DFT results

HSE06 gives the Al(Si)–Hᵢ complex in alpha-quartz silica (#154) (charge +1, spin 1/2, about C1 symmetry, nucleus: O with 1 Si at 1.61 Å and 1 Al at 1.69 Å, 2.65 Å from the atom with the most spin) (remark: HSE06, which gave the structure, may spread the hole too far) a local p-channel spin population (PAW-sphere projection) of 0.210 electrons.
HSE06 gives a vacancy of O in monoclinic HfO2 (P21/c) (charge -2, spin 1, on the O site with 4 Hf at a mean 2.20 Å, about C1 symmetry, nucleus: O with 3 Hf at 2.02 to 2.12 Å, 3.81 Å from the atom with the most spin) (remark: the ground state is unsure) a local p-channel spin population (PAW-sphere projection) of 0.008 electrons.